First-principles data

According to optB88-vdW//rev-vdW-DF2, zinc diphosphide (space group #92) (remark: not checked against measurements) has a ΔfH at T = 298 K, harmonic, referenced to Zn(s) + black P of -0.270 eV atom⁻¹.
According to r2SCAN+rVV10//rev-vdW-DF2, rhombohedral nickel carbide (remark: not checked against measurements) has a ΔfH at T = 298 K within the harmonic approximation of 0.059 eV atom⁻¹.
According to optB88-vdW//rev-vdW-DF2, Ir4Si5 (space group P21/m) has a ΔfH at T = 298 K within the harmonic approximation of -0.582 eV atom⁻¹.
At the rev-vdW-DF2 level, tantalum phosphide (space group #109) (remark: not checked against measurements) shows a ΔfH at T = 298 K, harmonic, referenced to Ta(s) + black P of -0.963 eV atom⁻¹.
At the optB88-vdW//rev-vdW-DF2 level, P3V4 (space group #63) (remark: not checked against measurements) shows a ΔfH at T = 298 K, harmonic, referenced to V(s) + black P of -0.827 eV atom⁻¹.
According to rev-vdW-DF2, Cl16Ti7 (space group #58) (remark: not checked against measurements; open d shells are described poorly without a U) has a harmonic formation enthalpy at 298 K relative to solid Ti and gaseous Cl2 at 1 bar of -1.727 eV atom⁻¹.
According to RPBE//rev-vdW-DF2, monoclinic MoO2 (space group P21/c) (remark: not checked against measurements) has a harmonic formation enthalpy at 298 K relative to solid Mo and gaseous O2 at 1 bar of -1.717 eV atom⁻¹.
At the RPBE//rev-vdW-DF2 level, beta1-NiZn (space group #123) (remark: not checked against measurements) shows a ΔfH at T = 298 K within the harmonic approximation of -0.234 eV atom⁻¹.
At the optB88-vdW//rev-vdW-DF2 level, D011 nickel trialuminide shows a ΔfH at T = 298 K within the harmonic approximation of -0.429 eV atom⁻¹.
According to optB88-vdW//rev-vdW-DF2, divanadium phosphide (space group #62) (remark: not checked against measurements) has a ΔfH at T = 298 K, harmonic, referenced to V(s) + black P of -0.753 eV atom⁻¹.
At the RPBE//rev-vdW-DF2 level, C11b tungsten disilicide shows a ΔfH at T = 298 K within the harmonic approximation of -0.308 eV atom⁻¹.
At the RPBE//rev-vdW-DF2 level, ZrF4 (space group P21/c) (remark: not checked against measurements) shows a harmonic formation enthalpy at 298 K relative to solid Zr and gaseous F2 at 1 bar of -3.531 eV atom⁻¹.
According to r2SCAN+rVV10//rev-vdW-DF2, B3 aluminum phosphide (remark: not checked against measurements; has imaginary modes) has a ΔfH at T = 298 K, harmonic, referenced to Al(s) + black P of -0.730 eV atom⁻¹.
According to r2SCAN+rVV10//rev-vdW-DF2, tungsten(II) chloride (space group #64) (remark: not checked against measurements) has a harmonic formation enthalpy at 298 K relative to solid W and gaseous Cl2 at 1 bar of -0.937 eV atom⁻¹.
At the r2SCAN+rVV10//rev-vdW-DF2 level, γ-vanadium dihydride (remark: not checked against measurements) shows a harmonic formation enthalpy at 298 K relative to solid V and gaseous H2 at 1 bar of -0.212 eV atom⁻¹.
At the rev-vdW-DF2 level, Hf7P4 (space group #12) (remark: not checked against measurements) shows a ΔfH at T = 298 K, harmonic, referenced to Hf(s) + black P of -1.091 eV atom⁻¹.